{"formula": "aqueous half-reaction [CuBr(H2O)4]⁺ + e⁻ ⇌ [CuBr(H2O)3] + H2O", "xc": "r²SCAN-D4/SMD//B3LYP-D4 with no outer waters and a literature proton hydration energy", "remark": "the same calculation in ωB97M-V/SMD missed its lab check; the method's mean absolute error on like measurements is 0.26 V", "E⁰ vs. standard hydrogen electrode [V]": 0.33}
{"formula": "the aqueous half-reaction [Ce(OH)(H2O)7]³⁺ + e⁻ ⇌ [Ce(OH)(H2O)7]²⁺", "xc": "PBE0-D3(BJ)/SMD//B3LYP-D4 with no outer waters and a literature proton hydration energy", "remark": "the same calculation in ωB97M-V/SMD missed its lab check; the method's mean absolute error on like measurements is 0.38 V", "E⁰ vs. standard hydrogen electrode [V]": 1.68}
{"formula": "aqueous half-reaction [TeO2(OH)4]²⁻ + 2 H⁺ + 2 e⁻ ⇌ [TeO2(OH)2]²⁻ + 2 H2O", "xc": "PBE0-D3(BJ)/SMD//B3LYP-D4 with 12 explicit outer waters", "remark": "the method's mean absolute error on like measurements is 0.19 V", "E⁰ vs. standard hydrogen electrode [V]": 0.96}
{"formula": "aqueous half-reaction [Sn(OH)4(H2O)2] + 2 H⁺ + 2 e⁻ ⇌ [Sn(OH)2(H2O)] + 3 H2O", "xc": "ωB97M-V/SMD//B3LYP-D4 with no outer waters", "remark": "this method missed its lab check; the method's mean absolute error on like measurements is 0.49 V", "E⁰ vs. standard hydrogen electrode [V]": 0.31}